Calculations on the reaction H2* → 2 H* on Si-terminated MnP-type RhSi(011) (axes b < a < c) precovered with 18.9 F per nm² (1.58 nm² cell) with RPBE//rev-vdW-DF2 (remark: not checked against measurements; the surface itself rearranges; the layer rearranges into a lower form than its reference; an adsorbed state may be short-lived; the layer has a lower arrangement that the search missed; may include a further rebuilding of the surface) yield a reaction energy for separately adsorbed reactants and products of 7.42 eV.
Calculations on an N atom (in C6H18N3Sn; bonded to 2 C and Sn, and to Si of the surface) of reacted Sn(NMe2)4 (split into C6H18N3Sn (on Ge and Si) and C2H6N (on Si)) on buckled-dimer Si₀.₅Ge₀.₅(100)p(2×2) surface without adsorbates (areal coverage of 0.82 per square nanometer) with HSE06 ΔSCF on r²SCAN+rVV10 geometries (remark: its lab check passed, but had no case like this; one random arrangement of the alloy; other products may be lower) yield a N 1s binding energy (referenced to the vacuum level of the adsorbate-free surface, calibrated to one measured line) of 404.29 eV.
Calculations on an O atom (bonded to 3 Ga; to 4 Ga without the defect; 2.45 Å from the defect) at an O vacancy (charge 0; the missing O was bonded to 3 Ga; nearest metals Ga at 1.4 Å, Ga at 1.6 Å, Ga at 2.0 Å, Ga at 2.8 Å and Zn at 3.1 Å) in a-GaZnO (Ga:Zn = 5:1) with LAK on r²SCAN geometries (remark: such values missed their lab check; a learned potential made the glass) yield a C_Q(¹⁷O) of 4.49 MHz.
With hybrid DFT (HSE06), we obtain for interstitial H (charge 0; as H on metal; nearest metals Zn at 1.7 Å, Zn at 1.8 Å, Zn at 2.1 Å, Zn at 3.5 Å and Ga at 3.5 Å) in amorphous In-Ga-Zn oxide (In:Ga:Zn = 2:1:3) (remark: not checked against measurements; a learned potential made the glass; the structure isn't a minimum in HSE06) a −U/2 with U = E(q+1) + E(q−1) − 2E(q), positive if this form is never stable, counting only the hydride at -1 of 2.31 eV.